First-principles data

Q: What does r2SCAN meta-GGA give for a Bi atom occupying a Te lattice site (site 3 of 4) in Mo3S4TaTe4 (Pm, #6) (sublattice concentration 1/8) (remark: doubtful: it includes the strain energy of another functional's geometry)?
A: The substitution energy is 1.15 eV.

Task: estimate the MS2 result for Ti substituting for Ca in CaPd6Bi (P4/mmm) (1 in 4) (remark: doubtful: it includes the strain energy of another functional's geometry).
Answer: substitution energy -0.96 eV

Q: What does r2SCAN meta-GGA give for a Cd atom occupying an Al lattice site in Al2In3P5 (C2/m, #12) (sublattice concentration 1/6)?
A: The substitution energy is 0.97 eV.

Task: estimate the DFT (PBEsol) result for Pt substituting for Rh in a sheet of RhAlCl6 (1 in 4).
Answer: substitution energy 1.37 eV

Task: estimate the r2SCAN+SOC result for a Zr atom occupying a Ta lattice site (site 1 of 2) in MoTa4W5 (P4/mmm, #123) (sublattice concentration 1/16) (remark: doubtful: it includes the strain energy of another functional's geometry).
Answer: substitution energy 1.03 eV

Task: estimate the MS0 result for a Zr atom occupying a W lattice site (site 3 of 3) in AlTa6W5 (C2/m, #12) (sublattice concentration 1/10) (remark: doubtful: it includes the strain energy of another functional's geometry).
Answer: substitution energy 0.97 eV

Q: What does r2SCAN+D3(BJ)-ATM give for a Zn atom occupying a Ga lattice site in GaS6Y3 (Cmc2_1, #36) (sublattice concentration 1/4)?
A: The substitution energy is 1.45 eV.

Task: estimate the HSE06 hybrid DFT result for Ni substituting for Co in AgCoF4 (P2/m) (1 in 4) (remark: doubtful: it includes the strain energy of another functional's geometry).
Answer: substitution energy 1.26 eV